Computed values

PBEsol+DMFT gives MnPdPt3Zn3 (Pmmm) a calculated band gap of 0.00 eV.
PBEsol predicts that the (100) surface plane of Ni5O8 (C2/m) (9.0-Å-thick slab) (remark: not the ground state) has a calculated band gap of 0.00 eV.
r2SCAN gives the (10-10) surface plane of Nb3V3Pt2 (R32) (10.1-Å-thick slab) a calculated band gap of 0.00 eV.
r2SCAN+rVV10 predicts that the (311) surface plane of NiSi2 (Fm-3m) (19.5-Å-thick slab) has a calculated band gap of 0.00 eV.
HSEsol predicts that ilmenite-type ZnGeO3 (R-3) has a calculated band gap of 4.36 eV.
PBEsol predicts that ZrNH (P4/nmm) has a calculated band gap of 0.00 eV.
LDA gives Sc5As4Se (I4/m) a calculated band gap of 0.00 eV.
HSE06 predicts that Ta3Nb2W5 (P2/m) has a calculated band gap of 0.00 eV.